Compound; System; Theory; Remark; Result
amorphous Ga-Zn oxide (Ga:Zn = 5:1); "O atom (bonded to 2 Ga and 1 Zn; 3.01 Å from the defect) at an O vacancy with one H 2.4 Å away (charge -1; as H on metal; the missing O was bonded to 3 Ga; the metals nearest to the vacant site are Ga at 1.5 Å, Ga at 1.7 Å, Ga at 2.1 Å, Ga at 3.1 Å and Zn at 3.4 Å)"; HSE06 on r2SCAN geometries; "such values missed their lab check; a learned potential made the glass; metals trap two of the electrons; the sign means little, as η is near 1"; ¹⁷O quadrupole coupling C_Q (eQV_zz/h) 5.26 MHz
amorphous In-Ga-Zn oxide (In:Ga:Zn = 2:3:1); O atom (bonded to 2 In and 1 Ga at 1.83 to 2.17 Å), defect-free, quenched sample 7; r2SCAN with semicore states; "such values missed their lab check; a learned potential made the glass"; ¹⁷O quadrupole coupling C_Q (eQV_zz/h) 5.38 MHz
amorphous In-Ga-Zn oxide (In:Ga:Zn = 5:1:6); "O atom (bonded to 3 In and 1 Zn; 2.93 Å from the defect) at an O vacancy (charge +2; the missing O was bonded to 3 In; nearest metals In at 2.1 Å, In at 2.3 Å, In at 2.4 Å, In at 3.0 Å and In at 3.2 Å)"; DFT-r2SCAN; "such values missed their lab check; a learned potential made the glass"; "¹⁷O quadrupole coupling C_Q (eQV_zz/h) -2.09 MHz; asymmetry parameter η of the electric field gradient tensor 0.58"
amorphous mixed oxide of indium, gallium and zinc in the atomic proportions 10:1:1; "O atom (bonded to 2 In and 1 Ga; to 2 In, 1 Ga and 1 Zn without the defect; 3.19 Å from the defect) at interstitial H (charge +1; as a hydroxyl; nearest metals In at 2.7 Å, In at 2.7 Å, In at 2.9 Å, Zn at 3.1 Å and In at 3.1 Å)"; LAK on r2SCAN geometries; "such values missed their lab check; a learned potential made the glass"; ¹⁷O quadrupole coupling C_Q (eQV_zz/h) 4.07 MHz
amorphous indium-gallium oxide (1:2 In:Ga); "O atom (neighbours Ga at 1.82 Å (which has 4 O), Ga at 1.83 Å (4 O), In at 2.32 Å (5 O); 3.37 Å from the defect) at an O vacancy holding one H (charge +1; as H on metal; the missing O was bonded to 1 In and 2 Ga; nearest metals Ga at 1.9 Å, In at 2.2 Å, Ga at 2.3 Å, Ga at 3.1 Å and Ga at 3.7 Å)"; HSE06 on r2SCAN geometries; "such values missed their lab check; a learned potential made the glass"; "¹⁷O quadrupole coupling C_Q (eQV_zz/h) 5.13 MHz; asymmetry parameter η of the electric field gradient tensor 0.39"
amorphous In2O3; "O atom (bonded to 4 In; 2.70 Å from the defect) at an O vacancy holding one H (charge +1; as H on metal; the missing O was bonded to 4 In; nearest metals In at 1.9 Å, In at 2.2 Å, In at 2.2 Å, In at 2.7 Å and In at 3.4 Å)"; LAK on r2SCAN geometries; "such values missed their lab check; a learned potential made the glass"; ¹⁷O quadrupole coupling C_Q (eQV_zz/h) 3.77 MHz
amorphous indium-gallium oxide (1:5 In:Ga); "O atom (bonded to 1 In and 2 Ga; to 1 In and 3 Ga without the defect; 2.04 Å from the defect) at interstitial H (charge -1; as a hydroxyl; nearest metals Ga at 2.4 Å, Ga at 2.6 Å, Ga at 2.7 Å, Ga at 2.7 Å and Ga at 2.8 Å)"; LAK on r2SCAN geometries; "such values missed their lab check; a learned potential made the glass; metals trap two of the electrons, and in HSE06 such forms are almost never as stable as charge +1"; ¹⁷O quadrupole coupling C_Q (eQV_zz/h) 3.71 MHz
amorphous indium-gallium oxide (3:1 In:Ga); "O atom (bonded to 4 In; 2.44 Å from the defect) at two interstitial H from a split H2 (charge 0; as one H on metal and a hydroxyl; the metals nearest to either H are In at 1.9 Å, In at 2.4 Å, Ga at 2.4 Å, In at 2.5 Å and In at 2.9 Å)"; DFT-r2SCAN; "such values missed their lab check; a learned potential made the glass"; "¹⁷O quadrupole coupling C_Q (eQV_zz/h) 2.48 MHz; asymmetry parameter η of the electric field gradient tensor 0.43"
amorphous Ga2O3; "O atom (bonded to 3 Ga; 2.65 Å from the defect) at an O vacancy holding one H (charge +1; as H on metal; the missing O was bonded to 3 Ga; nearest metals Ga at 1.9 Å, Ga at 2.0 Å, Ga at 2.4 Å, Ga at 2.8 Å and Ga at 3.6 Å)"; LAK on r2SCAN geometries; "such values missed their lab check; a learned potential made the glass"; ¹⁷O quadrupole coupling C_Q (eQV_zz/h) 5.64 MHz
amorphous indium-zinc oxide (1:3 In:Zn); "O atom (bonded to 2 In and 1 Zn; to 3 In and 1 Zn without the defect; 1.34 Å from the defect) at interstitial H (charge +1; as a hydroxyl; nearest metals Zn at 2.4 Å, Zn at 2.5 Å, In at 2.6 Å, In at 2.7 Å and In at 2.7 Å)"; DFT-r2SCAN; "such values missed their lab check; a learned potential made the glass"; "¹⁷O quadrupole coupling C_Q (eQV_zz/h) 3.33 MHz; asymmetry parameter η of the electric field gradient tensor 0.54"
amorphous In-Ga-Zn oxide (In:Ga:Zn = 3:2:1); "O atom (bonded to 1 In and 2 Ga; to 2 In and 2 Ga without the defect; 2.59 Å from the defect) at interstitial H (charge -1; as a hydroxyl; nearest metals Ga at 2.3 Å, Ga at 2.5 Å, In at 2.6 Å, In at 3.1 Å and In at 3.2 Å)"; DFT-r2SCAN; "such values missed their lab check; a learned potential made the glass; metals trap two of the electrons, and in HSE06 such forms are almost never as stable as charge +1; includes a lasting rearrangement of the glass"; "¹⁷O quadrupole coupling C_Q (eQV_zz/h) 5.53 MHz; asymmetry parameter η of the electric field gradient tensor 0.53"
amorphous In-Ga-Zn oxide (In:Ga:Zn = 1:4:1); "O atom (bonded to 2 In and 1 Ga; 3.60 Å from the defect) at interstitial H (charge -1; as a hydroxyl; nearest metals In at 2.4 Å, Ga at 2.5 Å, Ga at 2.7 Å, In at 2.8 Å and In at 2.8 Å)"; HSE06 on r2SCAN geometries; "such values missed their lab check; a learned potential made the glass; metals trap two of the electrons, and in HSE06 such forms are almost never as stable as charge +1; includes a lasting rearrangement of the glass"; ¹⁷O quadrupole coupling C_Q (eQV_zz/h) 7.03 MHz